Calculated properties

[DFT-r2SCAN] AgRhMg6 (C2/m, No. 12), substitutional In impurity at the Mg site (13-fold site), site fraction 1/24: a-axis length = 6.491 Å, cell parameter along the b axis = 6.523 Å, cell parameter along the c axis = 7.937 Å, average nearest-neighbor distance at the 13-coordinate dopant site = 3.056 Å, volume change per atom = 0.003 %
[r2SCAN+SOC] BaAuZn2Si (I4mm): DOS near EF (about ±0.4 eV) = 0.359 states/eV per atom
[DFT-r2SCAN] CuPd3O6 (R3, No. 146), neutral Cu monovacancy, 40 atoms per supercell: DOS near EF (about ±0.4 eV) = 0.477 states/eV per atom
[r2SCAN+rVV10] Lu2O2S (P-3m1), neutral S vacancy, 30-atom cell, from the pure elements: E_form = 5.3 eV
[DFT-PBEsol] A-type Y2O3 (P-3m1), Nb substituting for Y, 1 in 18: total magnetic moment per cell = 2 μB, largest atomic spin magnetic moment = 1.038 μB
[DFT-r2SCAN] Ga3PtSr (I4mm, No. 107), substitutional Au impurity at the Pt site, site fraction 1/5: a-axis length = 4.382 Å, cell parameter along the c axis = 10.71 Å, average nearest-neighbor distance at the 5-coordinate dopant site = 2.617 Å, volume change per atom = 0.648 %
[DFT-PBEsol] In2ZnMg6 (P-62m, No. 189), (10-10) facet, d_slab = 7.0 Å: workfunction = 4.0 eV
[DFT-PBEsol] D024 TiPd3 (P63/mmc), Sb substituting for Ti (site 2 of 2), 1 in 12: DOS near EF (about ±0.4 eV) = 0.441 states/eV per atom